Simulation summary

Cu3B7O13I (space group F-43c) by HSE06 hybrid DFT -> calculated band gap 2.48 eV
K3Cu2MnCl9 (space group P-3m1) by r2SCAN+U -> nearest neighbours (Cu–Cl) 2.40 Å, nearest neighbours (Mn–Cl) 2.45 Å, nearest neighbours (K–Cl) 3.39 Å
monoclinic Al3Sr2Zn (space group Cm, #8) by r2SCAN meta-GGA -> shear modulus 34.5 GPa, Young's modulus 82.5 GPa, Poisson ratio 0.20, density 3.61 g/cm³, hydrostatic bulk modulus 44.8 GPa, universal anisotropy index 0.45
monoclinic CdCl2EuO2Sr (space group Cm, #8) by r2SCAN meta-GGA -> calculated band gap 0.00 eV